r²SCAN predicts that scandium digermanide (Cmcm) (remark: not checked against measurements) has a share of the Fermi surface area (open sheets) of 78 %, a share of the Fermi surface area (closed hole pockets) of 20 % and a share of the Fermi surface area (closed electron pockets) of 1 %.